Computed values

r2SCAN meta-GGA gives ZnSrRbF₆ (space group Imma) a mean Bader atomic volume of rubidium of 26.6 Å3, a mean Bader atomic volume of strontium of 16.7 Å3, a mean Bader atomic volume of zinc of 7.4 Å3 and a mean Bader atomic volume of fluorine of 15.9 Å3.

r2SCAN meta-GGA predicts that Zr5Ni4P4 (space group I4/m) has a n(Zr 4d) per atom summed over filled states of 3.2, a band center ε_4d − E_F of occupied Zr states of -2.40 eV, a n(Ni 3d) per atom summed over filled states of 8.9, a band center ε_3d − E_F of occupied Ni states of -2.18 eV, a n(P 3p) per atom summed over filled states of 3.8 and a band center ε_3p − E_F of occupied P states of -4.71 eV.

r²SCAN+U gives PuCs₂Cl₄ (space group I4/mmm) a net magnetic moment μ of 0.9 μ_B/atom.

r²SCAN+rVV10 predicts that C₂₀H₁₈FeO (space group P2₁) has a n(O 2p) per atom summed over filled states of 4.3 and a VBM-referenced center of mass of the occupied O 2p partial DOS of -4.88 eV.